Simulation summary

| Crystal | Symmetry | Theory | Result |
|---|---|---|---|
| ScMn4Si2 | P42/mnm | r2SCAN | Mn–Si nearest-neighbor distance 2.43 angstrom; Sc–Si nearest-neighbor distance 2.89 angstrom |
| LaTaN2 | R-3m | r2SCAN | Ta–N nearest-neighbor distance 2.18 angstrom; La–N nearest-neighbor distance 2.62 angstrom |